DFT results

At the r²SCAN level, a (010) slab of Sc5TeSe5 in C2/m shows a work function of 3.37 eV.
At the r2SCAN+rVV10 level, a (010) slab of LiTeBr4 in Cccm shows a work function of 5.49 eV.
According to r²SCAN, a (331) slab of MgTiPt2 in Fm-3m has a work function of 4.13 eV.
According to r²SCAN, a (10-11) slab of SrGa2 in P6/mmm has a work function of 3.37 eV.
According to r2SCAN+rVV10, a (110) slab of Ta5Mo in P4/mmm has a work function of 4.89 eV.
At the r²SCAN level, a (110) slab of HfIrCu in Imma shows a work function of 4.01 eV.
At the RPBE level, a (30-32) slab of hexagonal Pd2Ge shows a work function of 4.48 eV.
At the r²SCAN level, the (111) surface of Hf3Sn2 in P4/mbm shows a work function of 4.23 eV.